Relaxed structures from a DFT study of an adlayer of CH3C on Al-terminated D023-ZrAl3(110)

They can include metastable forms and reference structures, such as a clean host or a free molecule. Learned potentials proposed many of the starting structures, and made any amorphous part.

A slab (Al66C2H3Zr18), relaxed in rev-vdW-DF2 with the first 48 atoms held:
89
Lattice="12.1265 0 0 -0.2084 12.1247 0 0 0 25" pbc="T T F"
Al 6.063 0 6
Al 0.993 1.01 6
Al 8.05 2.021 6
Al 2.979 3.031 6
Al 10.036 4.042 6
Al 4.966 5.052 6
Al -0.104 6.062 6
Al 6.952 7.073 6
Al 1.882 8.083 6
Al 8.938 9.094 6
Al 3.869 10.104 6
Al 10.925 11.114 6
Al 3.529 0.505 7.417
Zr 10.662 1.439 7.417
Zr 5.437 2.602 7.417
Al 0.444 3.537 7.417
Al 7.502 4.546 7.417
Zr 2.508 5.481 7.417
Zr 9.41 6.644 7.417
Al 4.416 7.579 7.417
Al 11.474 8.588 7.417
Zr 6.481 9.523 7.417
Zr 1.256 10.685 7.417
Al 8.389 11.62 7.417
Al 6.063 0 8.834
Al 0.993 1.01 8.834
Al 8.05 2.021 8.834
Al 2.979 3.031 8.834
Al 10.036 4.042 8.834
Al 4.966 5.052 8.834
Al -0.104 6.062 8.834
Al 6.952 7.073 8.834
Al 1.882 8.083 8.834
Al 8.938 9.094 8.834
Al 3.869 10.104 8.834
Al 10.925 11.114 8.834
Zr 3.451 0.581 10.25
Al 10.584 1.516 10.25
Al 5.515 2.525 10.25
Zr 0.522 3.46 10.25
Zr 7.423 4.623 10.25
Al 2.43 5.558 10.25
Al 9.488 6.567 10.25
Zr 4.495 7.502 10.25
Zr 11.396 8.665 10.25
Al 6.403 9.599 10.25
Al 1.334 10.608 10.25
Zr 8.467 11.543 10.25
Al 6.071 0.007 11.579
Al 8.057 2.023 11.582
Al 10.033 4.034 11.582
Al 12.015 6.054 11.579
Al 1.881 8.085 11.646
Al 3.866 10.105 11.646
Al 1.013 1.016 11.719
Al 2.966 3.014 11.72
Al 4.977 5.072 11.714
Al 6.933 7.061 11.714
Al 8.955 9.107 11.72
Al 10.92 11.094 11.719
Zr 5.46 2.614 13.038
Zr 2.496 5.486 13.044
Zr 9.399 6.621 13.038
Zr 6.476 9.535 13.044
Zr 10.667 1.435 13.05
Zr 1.313 10.63 13.156
Al 3.502 0.587 13.362
Al 0.514 3.463 13.403
Al 7.436 4.611 13.422
Al 4.477 7.519 13.35
Al 11.392 8.613 13.362
Al 8.464 11.551 13.403
Al 6.087 0.041 14.23
Al 8.062 2.021 14.235
Al 10.036 4.029 14.235
Al 11.982 6.038 14.229
Al 1.859 7.93 14.379
Al 4.022 10.13 14.378
Al 1.036 1.024 14.532
Al 2.981 3.029 14.529
Al 4.968 5.08 14.544
Al 6.924 7.07 14.544
Al 8.941 9.092 14.529
Al 10.913 11.071 14.532
C 2.247 9.712 15.103
C 1.881 10.072 16.539
H 0.809 9.885 16.747
H 2.05 11.147 16.746
H 2.46 9.502 17.288

A slab (Al66C2H3Zr18), relaxed in rev-vdW-DF2 with the first 48 atoms held:
89
Lattice="12.1265 0 0 -0.2084 12.1247 0 0 0 25" pbc="T T F"
Al 6.063 0 6
Al 0.993 1.01 6
Al 8.05 2.021 6
Al 2.979 3.031 6
Al 10.036 4.042 6
Al 4.966 5.052 6
Al -0.104 6.062 6
Al 6.952 7.073 6
Al 1.882 8.083 6
Al 8.938 9.094 6
Al 3.869 10.104 6
Al 10.925 11.114 6
Al 3.529 0.505 7.417
Zr 10.662 1.439 7.417
Zr 5.437 2.602 7.417
Al 0.444 3.537 7.417
Al 7.502 4.546 7.417
Zr 2.508 5.481 7.417
Zr 9.41 6.644 7.417
Al 4.416 7.579 7.417
Al 11.474 8.588 7.417
Zr 6.481 9.523 7.417
Zr 1.256 10.685 7.417
Al 8.389 11.62 7.417
Al 6.063 0 8.834
Al 0.993 1.01 8.834
Al 8.05 2.021 8.834
Al 2.979 3.031 8.834
Al 10.036 4.042 8.834
Al 4.966 5.052 8.834
Al -0.104 6.062 8.834
Al 6.952 7.073 8.834
Al 1.882 8.083 8.834
Al 8.938 9.094 8.834
Al 3.869 10.104 8.834
Al 10.925 11.114 8.834
Zr 3.451 0.581 10.25
Al 10.584 1.516 10.25
Al 5.515 2.525 10.25
Zr 0.522 3.46 10.25
Zr 7.423 4.623 10.25
Al 2.43 5.558 10.25
Al 9.488 6.567 10.25
Zr 4.495 7.502 10.25
Zr 11.396 8.665 10.25
Al 6.403 9.599 10.25
Al 1.334 10.608 10.25
Zr 8.467 11.543 10.25
Al 6.053 0.022 11.595
Al 8.028 2.03 11.595
Al 10.037 4.043 11.581
Al -0.08 6.059 11.596
Al 1.886 8.059 11.595
Al 3.867 10.102 11.581
Al 0.992 1.01 11.721
Al 2.959 3.01 11.739
Al 4.986 5.073 11.739
Al 6.953 7.073 11.721
Al 8.952 9.112 11.711
Al 10.907 11.1 11.711
Zr 10.615 1.446 13.034
Zr 9.461 6.646 13.03
Zr 6.474 9.57 13.034
Zr 1.254 10.634 13.03
Zr 5.369 2.67 13.208
Zr 2.546 5.444 13.151
Al 3.445 0.507 13.323
Al 0.434 3.479 13.326
Al 7.498 4.63 13.324
Al 4.474 7.59 13.326
Al 11.424 8.637 13.418
Al 8.427 11.583 13.418
Al 6.036 0.022 14.256
Al 8.027 2.048 14.256
Al 10.031 4.047 14.253
Al -0.089 6.054 14.256
Al 1.891 8.068 14.256
Al 3.863 10.109 14.253
Al 0.923 0.936 14.524
Al 2.737 2.819 14.516
Al 5.174 5.298 14.516
Al 7.026 7.145 14.524
Al 8.955 9.118 14.528
Al 10.9 11.097 14.528
C 4.275 3.744 15.206
C 4.481 3.541 16.723
H 4.276 2.499 17.032
H 5.519 3.76 17.032
H 3.823 4.189 17.327

A slab (Al66C8H12Zr18), relaxed in rev-vdW-DF2 with the first 48 atoms held:
104
Lattice="12.1265 0 0 -0.2084 12.1247 0 0 0 25" pbc="T T F"
Al 6.063 0 6
Al 0.993 1.01 6
Al 8.05 2.021 6
Al 2.979 3.031 6
Al 10.036 4.042 6
Al 4.966 5.052 6
Al -0.104 6.062 6
Al 6.952 7.073 6
Al 1.882 8.083 6
Al 8.938 9.094 6
Al 3.869 10.104 6
Al 10.925 11.114 6
Al 3.529 0.505 7.417
Zr 10.662 1.439 7.417
Zr 5.437 2.602 7.417
Al 0.444 3.537 7.417
Al 7.502 4.546 7.417
Zr 2.508 5.481 7.417
Zr 9.41 6.644 7.417
Al 4.416 7.579 7.417
Al 11.474 8.588 7.417
Zr 6.481 9.523 7.417
Zr 1.256 10.685 7.417
Al 8.389 11.62 7.417
Al 6.063 0 8.834
Al 0.993 1.01 8.834
Al 8.05 2.021 8.834
Al 2.979 3.031 8.834
Al 10.036 4.042 8.834
Al 4.966 5.052 8.834
Al -0.104 6.062 8.834
Al 6.952 7.073 8.834
Al 1.882 8.083 8.834
Al 8.938 9.094 8.834
Al 3.869 10.104 8.834
Al 10.925 11.114 8.834
Zr 3.451 0.581 10.25
Al 10.584 1.516 10.25
Al 5.515 2.525 10.25
Zr 0.522 3.46 10.25
Zr 7.423 4.623 10.25
Al 2.43 5.558 10.25
Al 9.488 6.567 10.25
Zr 4.495 7.502 10.25
Zr 11.396 8.665 10.25
Al 6.403 9.599 10.25
Al 1.334 10.608 10.25
Zr 8.467 11.543 10.25
Al 8.043 2.014 11.621
Al 10.036 4.072 11.641
Al 11.992 6.062 11.641
Al 1.889 8.089 11.621
Al 3.887 10.085 11.63
Al 5.874 12.107 11.63
Al 1.021 1.023 11.714
Al 2.968 3.003 11.714
Al 4.977 5.054 11.725
Al 6.941 7.037 11.745
Al 8.975 9.106 11.746
Al 10.923 11.103 11.724
Zr 10.656 1.489 13.019
Zr 2.458 5.486 13.019
Zr 5.488 2.523 13.144
Zr 1.336 10.636 13.144
Al 7.461 4.543 13.222
Al 11.476 8.629 13.223
Zr 6.55 9.455 13.19
Al 3.487 0.546 13.296
Al 0.514 3.468 13.308
Zr 9.422 6.632 13.278
Al 4.446 7.487 13.257
Al 8.481 11.592 13.256
Al 8.175 2 14.362
Al 10.058 3.926 14.378
Al 0.012 6.042 14.377
Al 1.905 7.959 14.362
Al 3.999 10.072 14.361
Al 5.888 11.995 14.361
Al 1.021 1.052 14.525
Al 2.939 3.002 14.525
Al 4.875 5.012 14.522
Al 6.751 6.819 14.534
Al 9.188 9.3 14.538
Al 10.963 11.206 14.522
C 6.388 1.677 15.094
C 2.196 9.751 15.094
C 10.38 5.69 15.15
C 7.6 8.422 15.198
C 6.034 1.99 16.543
C 1.876 10.1 16.543
C 10.014 6.05 16.584
C 7.306 8.702 16.687
H 4.967 1.782 16.754
H 6.191 3.062 16.773
H 8.942 5.867 16.791
H 10.191 7.122 16.795
H 0.807 9.922 16.771
H 2.063 11.171 16.753
H 6.249 8.498 16.941
H 7.492 9.759 16.951
H 6.628 1.412 17.273
H 10.59 5.475 17.33
H 2.464 9.517 17.274
H 7.924 8.089 17.366

A slab (Al66C8H12Zr18), relaxed in rev-vdW-DF2 with the first 48 atoms held:
104
Lattice="12.1265 0 0 -0.2084 12.1247 0 0 0 25" pbc="T T F"
Al 6.063 0 6
Al 0.993 1.01 6
Al 8.05 2.021 6
Al 2.979 3.031 6
Al 10.036 4.042 6
Al 4.966 5.052 6
Al -0.104 6.062 6
Al 6.952 7.073 6
Al 1.882 8.083 6
Al 8.938 9.094 6
Al 3.869 10.104 6
Al 10.925 11.114 6
Al 3.529 0.505 7.417
Zr 10.662 1.439 7.417
Zr 5.437 2.602 7.417
Al 0.444 3.537 7.417
Al 7.502 4.546 7.417
Zr 2.508 5.481 7.417
Zr 9.41 6.644 7.417
Al 4.416 7.579 7.417
Al 11.474 8.588 7.417
Zr 6.481 9.523 7.417
Zr 1.256 10.685 7.417
Al 8.389 11.62 7.417
Al 6.063 0 8.834
Al 0.993 1.01 8.834
Al 8.05 2.021 8.834
Al 2.979 3.031 8.834
Al 10.036 4.042 8.834
Al 4.966 5.052 8.834
Al -0.104 6.062 8.834
Al 6.952 7.073 8.834
Al 1.882 8.083 8.834
Al 8.938 9.094 8.834
Al 3.869 10.104 8.834
Al 10.925 11.114 8.834
Zr 3.451 0.581 10.25
Al 10.584 1.516 10.25
Al 5.515 2.525 10.25
Zr 0.522 3.46 10.25
Zr 7.423 4.623 10.25
Al 2.43 5.558 10.25
Al 9.488 6.567 10.25
Zr 4.495 7.502 10.25
Zr 11.396 8.665 10.25
Al 6.403 9.599 10.25
Al 1.334 10.608 10.25
Zr 8.467 11.543 10.25
Al 8.067 2.007 11.577
Al 11.988 6.053 11.637
Al 1.891 8.118 11.637
Al 5.868 12.108 11.577
Al 1.031 1.028 11.743
Al 2.971 3.025 11.708
Al 10.041 4.037 11.662
Al 4.972 5.06 11.708
Al 6.935 7.035 11.743
Al 8.956 9.087 11.735
Al 3.873 10.099 11.662
Al 10.931 11.097 11.735
Zr 5.471 2.569 13.008
Zr 2.461 5.528 13.007
Zr 10.731 1.417 13.163
Al 0.509 3.528 13.235
Zr 9.427 6.568 13.228
Al 4.427 7.514 13.235
Al 11.501 8.561 13.197
Zr 6.505 9.454 13.163
Zr 1.331 10.669 13.228
Al 8.442 11.568 13.243
Al 3.566 0.568 13.285
Al 7.439 4.508 13.285
Al 6.101 0.008 14.258
Al 8.042 1.983 14.258
Al 10.05 3.872 14.426
Al 0.01 6.032 14.401
Al 1.914 7.97 14.401
Al 4.038 10.093 14.426
Al 1.231 1.23 14.544
Al 3.021 3.099 14.508
Al 4.899 5.01 14.508
Al 6.736 6.831 14.544
Al 9.087 9.175 14.48
Al 10.847 10.964 14.48
C 10.364 5.668 15.142
C 2.248 9.748 15.142
C 11.726 0.477 15.234
C 7.461 8.475 15.234
C 9.956 6.086 16.551
C 1.823 10.149 16.551
C 11.373 0.753 16.699
H 8.875 5.931 16.729
H 10.146 7.162 16.73
C 7.179 8.823 16.699
H 0.75 9.94 16.73
H 1.959 11.233 16.728
H 10.315 0.521 16.918
H 7.393 9.885 16.918
H 11.526 1.817 16.96
H 6.119 8.65 16.96
H 10.497 5.528 17.335
H 2.391 9.618 17.335
H 11.984 0.161 17.402
H 7.783 8.223 17.402

A slab (Al66C8H12Zr18), relaxed in rev-vdW-DF2 with the first 48 atoms held:
104
Lattice="12.1265 0 0 -0.2084 12.1247 0 0 0 25" pbc="T T F"
Al 6.063 0 6
Al 0.993 1.01 6
Al 8.05 2.021 6
Al 2.979 3.031 6
Al 10.036 4.042 6
Al 4.966 5.052 6
Al -0.104 6.062 6
Al 6.952 7.073 6
Al 1.882 8.083 6
Al 8.938 9.094 6
Al 3.869 10.104 6
Al 10.925 11.114 6
Al 3.529 0.505 7.417
Zr 10.662 1.439 7.417
Zr 5.437 2.602 7.417
Al 0.444 3.537 7.417
Al 7.502 4.546 7.417
Zr 2.508 5.481 7.417
Zr 9.41 6.644 7.417
Al 4.416 7.579 7.417
Al 11.474 8.588 7.417
Zr 6.481 9.523 7.417
Zr 1.256 10.685 7.417
Al 8.389 11.62 7.417
Al 6.063 0 8.834
Al 0.993 1.01 8.834
Al 8.05 2.021 8.834
Al 2.979 3.031 8.834
Al 10.036 4.042 8.834
Al 4.966 5.052 8.834
Al -0.104 6.062 8.834
Al 6.952 7.073 8.834
Al 1.882 8.083 8.834
Al 8.938 9.094 8.834
Al 3.869 10.104 8.834
Al 10.925 11.114 8.834
Zr 3.451 0.581 10.25
Al 10.584 1.516 10.25
Al 5.515 2.525 10.25
Zr 0.522 3.46 10.25
Zr 7.423 4.623 10.25
Al 2.43 5.558 10.25
Al 9.488 6.567 10.25
Zr 4.495 7.502 10.25
Zr 11.396 8.665 10.25
Al 6.403 9.599 10.25
Al 1.334 10.608 10.25
Zr 8.467 11.543 10.25
Al 8.066 2.008 11.577
Al 11.987 6.053 11.637
Al 1.891 8.118 11.637
Al 5.868 12.108 11.577
Al 1.031 1.028 11.743
Al 2.971 3.025 11.708
Al 10.041 4.037 11.662
Al 4.972 5.06 11.708
Al 6.935 7.035 11.742
Al 8.956 9.087 11.734
Al 3.873 10.098 11.662
Al 10.932 11.097 11.735
Zr 5.47 2.569 13.008
Zr 2.461 5.527 13.007
Zr 10.73 1.418 13.161
Al 0.509 3.528 13.234
Zr 9.427 6.569 13.229
Al 4.427 7.514 13.234
Al 11.502 8.561 13.199
Zr 6.505 9.454 13.162
Zr 1.333 10.669 13.228
Al 8.443 11.568 13.244
Al 3.565 0.568 13.287
Al 7.439 4.508 13.286
Al 6.102 0.009 14.258
Al 8.041 1.982 14.257
Al 10.048 3.872 14.425
Al 0.011 6.032 14.4
Al 1.915 7.969 14.4
Al 4.039 10.094 14.425
Al 1.229 1.231 14.545
Al 3.02 3.099 14.508
Al 4.898 5.01 14.507
Al 6.735 6.831 14.543
Al 9.088 9.175 14.479
Al 10.847 10.967 14.481
C 10.365 5.667 15.141
C 2.249 9.748 15.14
C 11.721 0.482 15.234
C 7.463 8.474 15.233
C 1.825 10.148 16.549
C 9.96 6.085 16.55
C 11.363 0.765 16.696
H 8.878 5.932 16.73
H 10.152 7.16 16.73
C 7.182 8.822 16.698
H 0.753 9.94 16.73
H 1.964 11.231 16.729
H 10.304 0.534 16.914
H 7.4 9.882 16.919
H 11.516 1.83 16.952
H 6.12 8.654 16.956
H 10.501 5.524 17.333
H 2.394 9.614 17.331
H 11.973 0.177 17.404
H 7.781 8.216 17.401

A slab (Al66C8H12Zr18), relaxed in rev-vdW-DF2 with the first 48 atoms held:
104
Lattice="12.1265 0 0 -0.2084 12.1247 0 0 0 25" pbc="T T F"
Al 6.063 0 6
Al 0.993 1.01 6
Al 8.05 2.021 6
Al 2.979 3.031 6
Al 10.036 4.042 6
Al 4.966 5.052 6
Al -0.104 6.062 6
Al 6.952 7.073 6
Al 1.882 8.083 6
Al 8.938 9.094 6
Al 3.869 10.104 6
Al 10.925 11.114 6
Al 3.529 0.505 7.417
Zr 10.662 1.439 7.417
Zr 5.437 2.602 7.417
Al 0.444 3.537 7.417
Al 7.502 4.546 7.417
Zr 2.508 5.481 7.417
Zr 9.41 6.644 7.417
Al 4.416 7.579 7.417
Al 11.474 8.588 7.417
Zr 6.481 9.523 7.417
Zr 1.256 10.685 7.417
Al 8.389 11.62 7.417
Al 6.063 0 8.834
Al 0.993 1.01 8.834
Al 8.05 2.021 8.834
Al 2.979 3.031 8.834
Al 10.036 4.042 8.834
Al 4.966 5.052 8.834
Al -0.104 6.062 8.834
Al 6.952 7.073 8.834
Al 1.882 8.083 8.834
Al 8.938 9.094 8.834
Al 3.869 10.104 8.834
Al 10.925 11.114 8.834
Zr 3.451 0.581 10.25
Al 10.584 1.516 10.25
Al 5.515 2.525 10.25
Zr 0.522 3.46 10.25
Zr 7.423 4.623 10.25
Al 2.43 5.558 10.25
Al 9.488 6.567 10.25
Zr 4.495 7.502 10.25
Zr 11.396 8.665 10.25
Al 6.403 9.599 10.25
Al 1.334 10.608 10.25
Zr 8.467 11.543 10.25
Al 8.062 2.022 11.624
Al 11.987 6.06 11.634
Al 1.884 8.095 11.621
Al 3.884 10.087 11.645
Al 5.863 12.106 11.569
Al 1.01 1.017 11.71
Al 2.954 3.007 11.71
Al 10.025 4.062 11.691
Al 4.972 5.058 11.712
Al 6.936 7.045 11.739
Al 10.927 11.107 11.722
Al 8.977 9.112 11.755
Zr 5.441 2.567 13.016
Zr 2.471 5.496 13.016
Zr 10.617 1.512 13.138
Zr 1.349 10.645 13.145
Al 7.415 4.54 13.244
Al 11.463 8.658 13.219
Zr 6.538 9.443 13.194
Al 8.457 11.557 13.223
Al 3.503 0.574 13.335
Al 0.536 3.475 13.281
Zr 9.416 6.616 13.252
Al 4.441 7.5 13.264
Al 5.86 12.102 14.227
Al 7.87 2.024 14.38
Al 0.022 6.019 14.365
Al 1.903 7.965 14.362
Al 4.024 10.095 14.386
Al 1.054 1.055 14.523
Al 2.967 3.021 14.519
Al 10.01 4.026 14.451
Al 4.893 5.002 14.532
Al 10.976 11.16 14.51
Al 6.755 6.837 14.556
Al 9.175 9.286 14.55
C 9.691 2.19 15.113
C 2.222 9.753 15.101
C 10.372 5.811 15.162
C 7.54 8.491 15.207
C 1.863 10.1 16.541
C 10.02 1.841 16.557
C 10.056 6.211 16.595
C 7.216 8.785 16.683
H 0.793 9.904 16.75
H 9.823 0.768 16.756
H 11.093 2 16.776
H 8.983 6.076 16.823
H 10.277 7.282 16.773
H 2.025 11.175 16.751
H 6.164 8.55 16.929
H 7.362 9.855 16.921
H 9.442 2.419 17.299
H 10.626 5.634 17.344
H 2.448 9.532 17.286
H 7.847 8.212 17.385

A slab (Al66C12H18Zr18), relaxed in rev-vdW-DF2 with the first 48 atoms held:
114
Lattice="12.1265 0 0 -0.2084 12.1247 0 0 0 25" pbc="T T F"
Al 6.063 0 6
Al 0.993 1.01 6
Al 8.05 2.021 6
Al 2.979 3.031 6
Al 10.036 4.042 6
Al 4.966 5.052 6
Al -0.104 6.062 6
Al 6.952 7.073 6
Al 1.882 8.083 6
Al 8.938 9.094 6
Al 3.869 10.104 6
Al 10.925 11.114 6
Al 3.529 0.505 7.417
Zr 10.662 1.439 7.417
Zr 5.437 2.602 7.417
Al 0.444 3.537 7.417
Al 7.502 4.546 7.417
Zr 2.508 5.481 7.417
Zr 9.41 6.644 7.417
Al 4.416 7.579 7.417
Al 11.474 8.588 7.417
Zr 6.481 9.523 7.417
Zr 1.256 10.685 7.417
Al 8.389 11.62 7.417
Al 6.063 0 8.834
Al 0.993 1.01 8.834
Al 8.05 2.021 8.834
Al 2.979 3.031 8.834
Al 10.036 4.042 8.834
Al 4.966 5.052 8.834
Al -0.104 6.062 8.834
Al 6.952 7.073 8.834
Al 1.882 8.083 8.834
Al 8.938 9.094 8.834
Al 3.869 10.104 8.834
Al 10.925 11.114 8.834
Zr 3.451 0.581 10.25
Al 10.584 1.516 10.25
Al 5.515 2.525 10.25
Zr 0.522 3.46 10.25
Zr 7.423 4.623 10.25
Al 2.43 5.558 10.25
Al 9.488 6.567 10.25
Zr 4.495 7.502 10.25
Zr 11.396 8.665 10.25
Al 6.403 9.599 10.25
Al 1.334 10.608 10.25
Zr 8.467 11.543 10.25
Al 8.054 2.039 11.637
Al 10.018 4.037 11.636
Al -0.1 6.08 11.637
Al 1.864 8.079 11.636
Al 3.873 10.122 11.637
Al 5.837 12.121 11.637
Al 0.995 1.033 11.729
Al 2.957 3.029 11.729
Al 4.968 5.075 11.729
Al 6.929 7.071 11.729
Al 8.94 9.116 11.729
Al 10.902 11.112 11.729
Zr 5.421 2.619 13.133
Zr 9.393 6.66 13.132
Zr 1.24 10.702 13.132
Al 3.491 0.542 13.188
Zr 10.595 1.505 13.187
Al 0.415 3.566 13.194
Al 7.464 4.584 13.188
Zr 2.442 5.547 13.186
Al 4.387 7.608 13.194
Al 11.436 8.625 13.188
Zr 6.414 9.588 13.187
Al 8.36 11.649 13.194
Al 6.022 0.129 14.407
Al 7.92 2.06 14.406
Al 9.995 4.171 14.407
Al 11.893 6.101 14.407
Al 1.841 8.213 14.407
Al 3.739 10.143 14.408
Al 1.092 1.151 14.486
Al 2.842 2.93 14.487
Al 5.064 5.192 14.486
Al 6.813 6.972 14.485
Al 9.037 9.234 14.486
Al 10.786 11.014 14.486
C 9.702 2.383 15.133
C 1.548 6.425 15.133
C 5.521 10.467 15.134
C 4.49 3.534 15.257
C 8.462 7.575 15.254
C 0.309 11.617 15.254
C 10.126 1.966 16.537
C 1.976 6.006 16.535
C 5.949 10.05 16.536
H 9.966 0.884 16.709
H 11.203 2.149 16.712
C 4.841 3.192 16.699
H 1.814 4.925 16.708
H 3.054 6.187 16.707
C 8.812 7.23 16.696
H 5.787 8.969 16.711
H 7.028 10.23 16.707
C 0.661 11.271 16.695
H 4.661 2.123 16.921
H 5.907 3.392 16.919
H 8.629 6.162 16.917
H 9.878 7.427 16.916
H 0.482 10.201 16.914
H 1.726 11.472 16.915
H 9.573 2.505 17.326
H 1.427 6.547 17.326
H 5.401 10.592 17.327
H 4.25 3.773 17.428
H 8.222 7.813 17.426
H 0.069 11.85 17.426

A slab (Al66C12H18Zr18), relaxed in rev-vdW-DF2 with the first 48 atoms held:
114
Lattice="12.1265 0 0 -0.2084 12.1247 0 0 0 25" pbc="T T F"
Al 6.063 0 6
Al 0.993 1.01 6
Al 8.05 2.021 6
Al 2.979 3.031 6
Al 10.036 4.042 6
Al 4.966 5.052 6
Al -0.104 6.062 6
Al 6.952 7.073 6
Al 1.882 8.083 6
Al 8.938 9.094 6
Al 3.869 10.104 6
Al 10.925 11.114 6
Al 3.529 0.505 7.417
Zr 10.662 1.439 7.417
Zr 5.437 2.602 7.417
Al 0.444 3.537 7.417
Al 7.502 4.546 7.417
Zr 2.508 5.481 7.417
Zr 9.41 6.644 7.417
Al 4.416 7.579 7.417
Al 11.474 8.588 7.417
Zr 6.481 9.523 7.417
Zr 1.256 10.685 7.417
Al 8.389 11.62 7.417
Al 6.063 0 8.834
Al 0.993 1.01 8.834
Al 8.05 2.021 8.834
Al 2.979 3.031 8.834
Al 10.036 4.042 8.834
Al 4.966 5.052 8.834
Al -0.104 6.062 8.834
Al 6.952 7.073 8.834
Al 1.882 8.083 8.834
Al 8.938 9.094 8.834
Al 3.869 10.104 8.834
Al 10.925 11.114 8.834
Zr 3.451 0.581 10.25
Al 10.584 1.516 10.25
Al 5.515 2.525 10.25
Zr 0.522 3.46 10.25
Zr 7.423 4.623 10.25
Al 2.43 5.558 10.25
Al 9.488 6.567 10.25
Zr 4.495 7.502 10.25
Zr 11.396 8.665 10.25
Al 6.403 9.599 10.25
Al 1.334 10.608 10.25
Zr 8.467 11.543 10.25
Al 10.038 4.043 11.637
Al 12.019 6.072 11.571
Al 1.873 8.086 11.571
Al 3.867 10.102 11.637
Al 1 1.038 11.743
Al 8.061 2.024 11.662
Al 6.925 7.066 11.743
Al 8.941 9.11 11.731
Al 10.908 11.112 11.731
Al 5.852 12.114 11.662
Al 2.978 3.016 11.752
Al 4.981 5.054 11.752
Zr 5.532 2.509 13.118
Zr 2.518 5.471 13.145
Zr 9.377 6.671 13.141
Zr 1.229 10.718 13.141
Al 3.49 0.52 13.16
Zr 10.612 1.515 13.164
Al 0.491 3.537 13.205
Al 7.485 4.585 13.16
Al 4.417 7.532 13.205
Al 11.433 8.628 13.231
Zr 6.405 9.571 13.165
Al 8.383 11.626 13.17
Al -0.09 6.091 14.257
Al 1.853 8.069 14.256
Al 10.035 4.22 14.403
Al 3.69 10.102 14.403
Al 8.082 2.006 14.463
Al 6.792 6.931 14.55
Al 9.018 9.226 14.516
Al 10.795 11.034 14.516
Al 5.87 12.093 14.463
Al 1.131 1.172 14.55
Al 2.968 2.929 14.584
Al 5.068 5.065 14.583
C 9.884 2.402 15.135
C 5.505 10.284 15.136
C 6.232 1.822 15.151
C 8.499 7.507 15.247
C 0.379 11.58 15.248
C 3.276 4.726 15.266
C 5.914 2.135 16.605
C 10.288 2.07 16.567
C 2.814 5.181 16.641
C 5.844 9.884 16.567
H 11.355 2.312 16.748
C 8.913 7.16 16.674
H 5.622 8.813 16.745
C 0.734 11.17 16.673
H 10.182 0.989 16.779
H 4.845 1.947 16.826
H 6.086 3.207 16.826
H 1.732 5 16.785
H 2.977 6.267 16.784
H 6.922 10.01 16.78
H 8.758 6.084 16.887
H 9.983 7.371 16.854
H 0.54 10.096 16.852
H 1.807 11.342 16.886
H 6.505 1.554 17.333
H 9.701 2.614 17.327
H 5.288 10.459 17.328
H 8.341 7.719 17.434
H 0.166 11.732 17.435
H 3.34 4.665 17.464

A slab (Al66C12H18Zr18), relaxed in rev-vdW-DF2 with the first 48 atoms held:
114
Lattice="12.1265 0 0 -0.2084 12.1247 0 0 0 25" pbc="T T F"
Al 6.063 0 6
Al 0.993 1.01 6
Al 8.05 2.021 6
Al 2.979 3.031 6
Al 10.036 4.042 6
Al 4.966 5.052 6
Al -0.104 6.062 6
Al 6.952 7.073 6
Al 1.882 8.083 6
Al 8.938 9.094 6
Al 3.869 10.104 6
Al 10.925 11.114 6
Al 3.529 0.505 7.417
Zr 10.662 1.439 7.417
Zr 5.437 2.602 7.417
Al 0.444 3.537 7.417
Al 7.502 4.546 7.417
Zr 2.508 5.481 7.417
Zr 9.41 6.644 7.417
Al 4.416 7.579 7.417
Al 11.474 8.588 7.417
Zr 6.481 9.523 7.417
Zr 1.256 10.685 7.417
Al 8.389 11.62 7.417
Al 6.063 0 8.834
Al 0.993 1.01 8.834
Al 8.05 2.021 8.834
Al 2.979 3.031 8.834
Al 10.036 4.042 8.834
Al 4.966 5.052 8.834
Al -0.104 6.062 8.834
Al 6.952 7.073 8.834
Al 1.882 8.083 8.834
Al 8.938 9.094 8.834
Al 3.869 10.104 8.834
Al 10.925 11.114 8.834
Zr 3.451 0.581 10.25
Al 10.584 1.516 10.25
Al 5.515 2.525 10.25
Zr 0.522 3.46 10.25
Zr 7.423 4.623 10.25
Al 2.43 5.558 10.25
Al 9.488 6.567 10.25
Zr 4.495 7.502 10.25
Zr 11.396 8.665 10.25
Al 6.403 9.599 10.25
Al 1.334 10.608 10.25
Zr 8.467 11.543 10.25
Al 6.044 0.013 11.623
Al 8.053 2.03 11.627
Al 1.873 8.079 11.627
Al 3.855 10.123 11.623
Al 0.997 1.024 11.734
Al 2.966 3.027 11.734
Al 10.037 4.022 11.668
Al -0.085 6.061 11.668
Al 6.946 7.078 11.715
Al 8.934 9.1 11.715
Al 4.991 5.1 11.751
Al 10.877 11.088 11.751
Zr 5.414 2.655 13.15
Zr 9.491 6.564 13.134
Zr 6.396 9.606 13.128
Zr 1.203 10.707 13.15
Al 3.482 0.55 13.205
Zr 10.607 1.451 13.208
Al 0.454 3.526 13.162
Al 7.457 4.614 13.173
Zr 2.496 5.535 13.21
Al 4.483 7.574 13.218
Al 11.406 8.631 13.173
Al 8.395 11.554 13.219
Al 6.04 0.13 14.364
Al 7.913 2.066 14.364
Al 1.835 8.219 14.365
Al 3.739 10.125 14.365
Al 1.099 1.129 14.517
Al 2.86 2.922 14.515
Al 10.092 3.998 14.453
Al -0.061 6.006 14.454
Al 6.98 7.127 14.508
Al 8.885 9.066 14.508
Al 5.191 5.277 14.562
Al 10.705 10.886 14.563
C 9.706 2.209 15.144
C 10.23 5.837 15.145
C 1.722 6.424 15.145
C 5.517 10.471 15.106
C 4.522 3.599 15.236
C 0.247 11.578 15.238
C 5.879 10.119 16.543
C 9.999 1.799 16.581
C 2.135 6.138 16.582
C 9.896 6.163 16.59
C 4.834 3.219 16.687
C 0.635 11.27 16.687
H 9.75 0.733 16.753
H 11.073 1.905 16.82
H 2.046 5.062 16.822
H 8.824 5.975 16.799
H 3.197 6.403 16.755
H 10.065 7.237 16.801
H 5.711 9.044 16.753
H 6.95 10.309 16.75
H 4.604 2.158 16.897
H 5.908 3.363 16.915
H 0.509 10.194 16.913
H 1.693 11.517 16.894
H 9.437 2.386 17.328
H 10.48 5.588 17.33
H 1.539 6.691 17.328
H 5.298 10.689 17.29
H 4.27 3.823 17.419
H 0.025 11.823 17.422
